DFT results

Crystal  Space group  System  Functional  Result
TaNbN2  C2/m  -  CHGNet 0.3.0 (machine-learned potential)  average volume per atom 11.0 Å³ per atom
LaYCr2O6  P4/mmm  on the lattice of LaYTi2O6  DFT-PBE  avg. NN distance r_NN 2.111 Å; mean bond length between the Cr site and its 6 nearest neighbours 1.960 Å
Li2ZnO2  P-3m1  -  DFT-PBEsol  computed lowest direct bandgap 3.254 eV
WMoS2Se2  Pm  -3% biaxial strain in the (001) plane  r2SCAN+D3(BJ)  average volume per atom 18.3 Å³ per atom